With rev-vdW-DF2, we obtain for the band of the O-H stretch of weakly hydrogen-bonded OH bonded to Si (one mode per cell) at the reacting site before the step O-Hf(C5H5)(OH)2* + H2O → O-Hf(OH)3* + CpH (earlier: HfCp(NMe2)3 binds at O-H and loses NMe2 as HNMe2, then H2O replaces the grafted group's NMe2 with OH, releasing HNMe2 (twice)) on hydroxylated (101) face of α-cristobalite SiO2 with 4.9 OH nm⁻² present as single silanols (supercell cross-section 1.6 nm²) (remark: not checked against measurements) an infrared intensity (per cell, field normal to the surface) of 10 km/mol.
With PBEsol, we obtain for the band of the antisymmetric N-H stretch of NH2 bonded to Si (one mode per cell) at the reacting site after the step N-H* + HfCl4 → N-HfCl3* + HCl on NH2/NH-terminated β-Si3N4(0001) (6.0 NH2 nm⁻², 6.0 NH nm⁻²) (supercell cross-section 1.5 nm²) (remark: not checked against measurements; the product may have lower forms; rough, from few k-points) an infrared intensity (per cell, summed over both in-plane directions) of 32 km/mol.
Calculations on the band of the Si-H stretch of SiH bonded to three Si (2 modes per cell) beside the reacting site before the step SiH2Cl2(g) → SiH2Cl* + Cl* (at two bonded surface atoms (bare Si and bare Si)) on otherwise H-covered Si(110) (1.3 nm² cell) with r2SCAN+rVV10 (remark: not checked against measurements) yield an infrared intensity (per cell, field normal to the surface) of 18 km/mol.
Calculations on the band of the skeletal bend at Al bonded to C and three O (mixed with the Ga-O stretch of O bonded to Al, Ga and Zn; the higher in wavenumber of 2 such; one mode per cell) at the reacting site before the step O-AlMe(OiPr)* + H2O → O-Al(OH)(OiPr)* + CH4 (earlier: AlMe2(OiPr) monomer binds at O-H and loses Me as CH4) on a-InGaZnO4 terminated by OH at an areal density of 6.9 nm⁻² (supercell cross-section 1.2 nm²) with r2SCAN+rVV10 (remark: not checked against measurements; one small patch, and a learned potential made the glass; less sure, as it couples to atoms that were held) yield an infrared intensity (per cell, field normal to the surface) of 52 km/mol.